First-principles data

When RaCrF6 [C2/m] is calculated with r2SCAN+U, the magnetisation μ_0M is 0.20 T.
When Cs3Li2CeBr8 [P-3m1] is calculated with HSE06, the computed direct band gap is 4.14 eV.
We ran r2SCAN on LaNi4Ge2 [R-3m] and found that its unscreened Drude plasma energy is 4.21 eV, its minimum unscreened plasma energy over polarizations is 2.85 eV, its lowest-energy plasmon is 14.52 eV, its −ε_1/ε_2 at 633 nm is 0.29, its solar absorptance of an opaque sample is 41 % and its luminous transmittance of a 10 nm thick film is 33 %.
When Zr7Rh3 [P63mc] is calculated with r2SCAN, the E_form is -0.53 eV atom⁻¹.
We ran r2SCAN on TlRuV2O8 [C2/m] and found that its V/N is 16.0 Å³ per atom.
We ran r2SCAN on MgTi2Pt3 [P4/mmm] and found that its real part of the dielectric constant at a wavelength of 633 nm is -7.1 and its imaginary dielectric function ε_2(633 nm) is 22.
When FeVSe2 [P-4m2] is calculated with r2SCAN+rVV10, the color coordinate L* is 65, the CIELAB a* is -3, the CIELAB b* (+ yellow, − blue) is -5 and the C* (CIELAB color) is 6.
When BaCu2HfSe4 [I222] is calculated with r2SCAN+rVV10, the n-type DOS effective mass is 0.91 m_0, the CB effective density of states at 300 K is 2.2e+19 cm^-3, the energy separation to the next conduction band is 0.34 eV, the effective mass of holes is 0.58 m_0, the hole DOS mass m_dh is 0.66 m_0 and the N_v at 300 K is 1.3e+19 cm^-3.
We ran r2SCAN on CeBiNpN2 [I4mm] and found that its PDOS(E_F) of nitrogen 2p orbitals per eV per atom of N is 0.050.
When La3Cu7Si4 [C2/m] is calculated with r2SCAN, the reflectance at a wavelength of 450 nm is 50 %, the reflectance at a wavelength of 550 nm is 51 %, the reflectance at a wavelength of 633 nm is 50 % and the reflectance at a wavelength of 650 nm is 51 %.
When Ca2YNbO6 [C2/m] is calculated with HSE06, the computed band gap is 4.81 eV.
When MnRhIr2 [P4/mmm] is calculated with r2SCAN, the d(log moment)/d(log volume) is 0.99 and the incompressibility K is 263 GPa.